DFT results

Compound	Symmetry	Theory	Remark	Result
C₁₄H₁₈N₂Ni₂O₁₄	P1̄	r2SCAN+U+rVV10	-	B/G 2.00; longitudinal sound velocity 5.16 km s⁻¹; vt 2.82 km s⁻¹; mean acoustic wave velocity 3.15 km s⁻¹; θD 452 K; theoretical minimum κL 1.4 W m⁻¹ K⁻¹
LaCoN₃	P1̄	r2SCAN shifted to the HSE06 gap	-	calculated onset energy in excess of the band gap Eg 0.27 eV; direct absorption edge (α = 10 μm⁻¹) 1.63 eV; direct contribution to the absorption coefficient at 589 nm 39 per μm; ideal solar conversion efficiency of a 0.5 micron thick PV cell without phonon-assisted absorption 23.4 %
CaZr2Ir3	P4/mmm	r2SCAN meta-GGA	-	average Bader charge of Ca 1.34 e; average Bader charge of Zr 1.78 e; average Bader charge of Ir -1.63 e
Ti₅Sb₃S	P6₃/mcm	r2SCAN meta-GGA	-	formation energy from the elements -0.79 eV/atom
Tb₂InGe₂	P4/mbm	r2SCAN meta-GGA	-	closest Ge–Ge contact distance 2.51 angstrom; distance between the nearest indium and germanium atoms 2.93 angstrom; distance between the nearest terbium and germanium atoms 2.96 angstrom
K3La3USe8	R-3m	r2SCAN+rVV10	-	in-plane electron effective mass m*ab 14 m_e
ScNb₂Mn₃	P4/mmm	r2SCAN meta-GGA	-	intraband plasma frequency 3.79 eV; Fermi-surface rms average of vF 3.64 ×10⁵ m/s; ρ·λ 14.1 ×10⁻¹⁶ Ω m²; minimum plasma frequency 2.35 eV; max. plasma freq. 4.33 eV; resistivity–mean free path product along the best axis 11.1 ×10⁻¹⁶ Ω m²
Ti2IBr2Cl	Pmn21	r2SCAN+U+rVV10 shifted to the HSE06 gap	-	calculated onset energy in excess of the band gap Eg 0.19 eV; direct absorption edge (α = 10 μm⁻¹) 3.76 eV; direct contribution to the absorption coefficient at 589 nm 0.00 per μm; ideal solar conversion efficiency of a 0.5 micron thick PV cell without phonon-assisted absorption 6.3 %
Ca₅PtAg₂	Pbam	r2SCAN meta-GGA	-	C_abs/V of a small sphere in water (400–700 nm) 47 μm²/μm³; C_abs/V of a small sphere in water (700–1350 nm) 5.5 μm²/μm³
CuFeIO₆	Pc	r2SCAN meta-GGA	-	total magnetic moment per atom 0.00 μB/atom
YPt₂Ga₃	P6/mmm	r2SCAN meta-GGA	-	zz component of the Y electric-field-gradient tensor in its principal axis system 8.78 ×10²¹ V/m²; EFG asymmetry parameter η at the Y site 0.00; zz component of the Ga electric-field-gradient tensor in its principal axis system -7.73 ×10²¹ V/m²; EFG asymmetry parameter η at the Ga site 0.35; Ga NQCC (absolute value) 32.0 MHz; highest nuclear quadrupole resonance frequency of gallium 16.3 MHz
BaPb₂O₂Te	P2₁/m	r2SCAN+rVV10	-	calculated smallest direct band-gap energy Eg,dir 1.97 eV; calculated band gap including spin-orbit coupling 1.63 eV
Na₂Li₃TlBr₆	C2/m	r2SCAN+rVV10	-	cell volume per atom 24.8 A^3/atom
ScIr₆Al₅	Immm	r2SCAN meta-GGA	-	Sc 3d PDOS at EF (states/eV/Sc atom) 0.13; Ir 5d PDOS at EF (states/eV/Ir atom) 0.23; Al 3p PDOS at EF (states/eV/Al atom) 0.052
Cr₂RuRh	Cm	r2SCAN meta-GGA	-	distance between the nearest chromium and rhodium atoms 2.60 angstrom; distance between the nearest chromium and ruthenium atoms 2.61 angstrom
K2Hf(IO3)6	R-3	r2SCAN meta-GGA	-	zz component of the K electric-field-gradient tensor in its principal axis system 1.43 ×10²¹ V/m²; EFG asymmetry parameter η at the K site 0.00; K NQCC (absolute value) 2.08 MHz; highest nuclear quadrupole resonance frequency of potassium 1.04 MHz; zz component of the Hf electric-field-gradient tensor in its principal axis system -2.97 ×10²¹ V/m²; EFG asymmetry parameter η at the Hf site 0.00
HfFeGe₂	Pbam	r2SCAN meta-GGA	-	density of states at the Fermi energy 0.42 per eV per atom
FrBeCl₃	C2/m	r2SCAN+rVV10 shifted to the HSE06 gap	-	refractive index at 589 nm for light polarized at 45° to a 1.68; refractive index n for 589 nm light polarised at 44° to the c axis 1.70; refractive index along the b axis at 589 nm 1.70
Ag₂FeO₄	Fddd	r2SCAN+U	-	volume magnetization μ0M 0.50 T; Fermi-level spin polarization -97 %
CaYNi	C2/m	r2SCAN meta-GGA	-	cell volume per atom 27.0 A^3/atom
Cs₃SrNi₂F₉	P3̄m1	r2SCAN+U shifted to the HSE06 gap	-	direct absorption edge (α = 1 μm⁻¹) 6.72 eV; calculated onset energy in excess of the band gap Eg 0.32 eV; direct absorption edge (α = 10 μm⁻¹) 6.77 eV; direct contribution to the absorption coefficient at 589 nm 0.00 per μm; ideal solar conversion efficiency of a 0.5 micron thick PV cell without phonon-assisted absorption 0.0 %
CaIrZnSn	Cmc2₁	r2SCAN meta-GGA	-	density of states at the Fermi energy 0.42 per eV per atom
Sc3P2Se	I4/mmm	r2SCAN meta-GGA	-	intraband plasma frequency 4.29 eV; Fermi-surface rms average of vF 7.10 ×10⁵ m/s; ρ·λ 19.2 ×10⁻¹⁶ Ω m²; minimum plasma frequency 4.11 eV; max. plasma freq. 4.38 eV; resistivity–mean free path product along the best axis 18.5 ×10⁻¹⁶ Ω m²
Rb₃Tm₂SbTe₆	C2/m	r2SCAN+rVV10	4f levels left out	formation energy relative to the convex hull 0.0 meV atom⁻¹; density 5.66 g/cm^3
HfRh2Al5	I4/mmm	r2SCAN meta-GGA	-	DOS at the Fermi level (SOC included) 0.47 per eV per atom; cohesive energy with SOC 5.09 eV/atom
Y₃Sc₂Sn₃	P6₃/mcm	r2SCAN meta-GGA	-	Sc-projected spin moment magnitude from a calculation with spin-orbit coupling 0.16 μB; total spin mag. moment incl. SO coupling 0.81 μB per formula unit
Y₇Au₂Te₂	Imm2	r2SCAN meta-GGA	-	average Bader charge of Y 1.34 e; average Bader charge of Au -2.94 e; average Bader charge of Te -1.74 e
Fr2YInI6	Fm-3m	r2SCAN+rVV10	-	highest nuclear quadrupole resonance frequency of iodine 86.8 MHz
La₂PtO₄	Cmce	r2SCAN shifted to the HSE06 gap	-	long-wavelength index of refraction 2.40; high-frequency dielectric constant ε∞ 5.77; optical constant n at 589 nm 2.64; long-wavelength refractive-index anisotropy 0.373; birefringence value (Δn) at λ = 589 nm 0.627; direct absorption edge (α = 1 μm⁻¹) 2.65 eV
RbK₂GaSb₂	Ibam	r2SCAN+rVV10	-	per-atom electron population of the occupied Ga(4p) states 2.1; per-atom electron population of the occupied Sb(5s) states 1.6; occupied Sb 5s band center relative to the valence band maximum -8.18 eV; per-atom electron population of the occupied Sb(5p) states 4.2; occupied Sb 5p band center relative to the valence band maximum -1.19 eV
SrZn₁₁Ga	C2/m	r2SCAN meta-GGA	-	per-atom electron population of the occupied Zn(3d) states 10; barycentre of the filled part of the Zn 3d band referenced to the Fermi energy -7.76 eV; per-atom electron population of the occupied Ga(4s) states 1.6; barycentre of the filled part of the Ga 4s band referenced to the Fermi energy -6.97 eV; per-atom electron population of the occupied Ga(4p) states 3.6; barycentre of the filled part of the Ga 4p band referenced to the Fermi energy -3.77 eV
Sc₃RuRh₂Ge₃	Amm2	r2SCAN meta-GGA	-	ε2^inter(0.5 eV) 9.8; ε2^inter(0.75 eV) 17; ε2^inter(1 eV) 23; ε2^inter(1.25 eV) 25; ε2^inter(1.5 eV) 19; ε2^inter(2 eV) 13